DFT results

Q: What does GGA-PBEsol give for Ga4Al2N3P3 [C222]?
A: The frequency of the lowest Γ-point optical mode (negative values denote imaginary frequencies) is 115.3 1/cm.

Q: What does r2SCAN+SOC give for TaRu5Si4 [P4/mmm] (-0.75% biaxial strain in the (110) plane)?
A: The N(E) within ~0.2 eV of EF is 0.340 states/eV per atom and the average in-plane stress (tensile positive) is -3.053 GPa.

Task: estimate the rVV10 result for C4O4Os [No. 72].
Answer: frequency of the lowest Γ-point optical mode (negative values denote imaginary frequencies) 37.92 1/cm

Task: estimate the HSE result for Cu2SSe3SiZn [No. 8] (+1.6% biaxial strain in the (001) plane, other dimensions held).
Answer: frequency of the lowest Γ-point optical mode (negative values denote imaginary frequencies) 69.66 1/cm

Q: What does HSE give for cubic dititanium carbide?
A: The N(E) within ~0.4 eV of EF is 0.332 states/eV per atom.

Q: What does PBEsol+DMFT give for B6Ti2V [No. 191]?
A: The max. long-lived d moment (PM state) is 0.135 μB, the largest unscreened (instantaneous) d-shell local moment is 1.778 μB and the quasiparticle mass renormalization is 1.150.

Task: estimate the r²SCAN result for ordered LaSc2In0.5Ga2.5 [No. 139].
Answer: heat of formation -0.62 eV per atom

Task: estimate the GGA-PBEsol result for HfTe [No. 109] (+6.75% shear strain between [110] and [001]) (remark: without LO-TO splitting).
Answer: highest Γ-point phonon frequency 194 1/cm

Q: What does r²SCAN give for CoIn2Ir3Zr2 [No. 21] (+3% biaxial strain in the (010) plane)?
A: The V/N is 16.9 Å³ per atom.

Q: What does PET-MAD-S 1.6 (machine-learned potential) give for CuMgZr2 [No. 99]?
A: The V/N is 19.8 Å³ per atom.

Q: What does HSE give for BaP2Zr [No. 166]?
A: The V/N is 24.7 Å³ per atom.

Q: What does r2SCAN+SOC give for ordered In0.75Ga0.25Bi [No. 115]?
A: The heat of formation is -0.05 eV per atom.

Q: What does r²SCAN give for Fr3Cs3H2F4 [C2/m] (remark: without LO-TO splitting)?
A: The highest Γ-point phonon frequency is 678 1/cm.

Q: What does r²SCAN give for Cd2Mg2SeTe3 [R3m] (remark: without LO-TO splitting)?
A: The highest Γ-point phonon frequency is 276 1/cm.

Task: estimate the BEEF-vdW result for H4PtSr2 [No. 139].
Answer: frequency of the lowest Γ-point optical mode (negative values denote imaginary frequencies) 75.93 1/cm

Task: estimate the vdW-DF2 result for H2O2ScY [No. 115] (remark: doubtful: it includes the strain energy of another functional's geometry).
Answer: heat of formation -2.50 eV per atom